Computed values

Al₃RhCa₂ [R3̄m] / r²SCAN / nearest neighbours (Rh–Al) 2.74 Å / nearest neighbours (Ca–Al) 3.19 Å